Calculated properties

compound; symmetry; case; method; remark; result
AgPdSrBa; No. 59; -; r²SCAN; -; "crystallographic density D_x 5.74 g/cm^3; E_compound − E_competing phases 12 meV/atom; atomization energy per atom 3.13 eV/atom; N(E_F) 0.60 per eV per atom"
KNa2CuO2; I4/mmm; -; r2SCAN+rVV10; -; "crystallographic density D_x 3.14 g/cm^3; E_compound − E_competing phases 6 meV/atom; atomization energy per atom 3.42 eV/atom"
Ru6SrP4; No. 187; -; r²SCAN; -; E_form -0.65 eV/atom
Si: the Si(001) surface with 1 B, 1 Ge and 1 Si added, structure 4c62e3; -; -; PBEsol; -; energy referenced to the starting point -0.09 eV
Li2TeO4; No. 2; -; r²SCAN; -; net spin moment 0.00 μ_B/atom
ZrMg2Sm; No. 225; -; r²SCAN; 4f moments left out; net spin moment 0.00 μ_B/atom
CoFeLuGe2; No. 119; -; r²SCAN; -; average volume per atom 15.9 Å^3/atom
TiRu2Ge; No. 225; -; r²SCAN; -; E_form -0.77 eV/atom
AgCaAs; No. 129; (001) surface plane; r²SCAN; -; E_surf 0.54 J/m^2
Fe2CsP2; No. 139; without spin polarization; GGA-PBE; -; "crystallographic density D_x 4.90 g/cm^3; atomization energy per atom 4.02 eV/atom; N(E_F) 0.75 per eV per atom"
In2O3: In2O3 with 2 Ga, 1 O and 1 Si added, and 3 In removed, in charge state −1, structure ecd2cd; -; -; PBEsol; -; energy referenced to the starting point -0.27 eV
Heusler AlZrCu2; No. 225; (110) surface plane; GGA-PBE; -; E_surf 1.71 J/m^2
Zn4SiTe6; No. 111; -; r2SCAN+rVV10; -; net spin moment 0.00 μ_B/atom
CrUO9Se; No. 2; -; r2SCAN+rVV10; -; average volume per atom 15.1 Å^3/atom
FeBa2O4; No. 139; -; r2SCAN+U; -; computed E_g 0.00 eV
La2C2Te; No. 15; -; r2SCAN+rVV10; -; "surface energy γ of the lowest-energy face in its most stable termination 0.65 J/m^2; Φ (lowest-energy face, lowest-energy termination) 2.79 eV"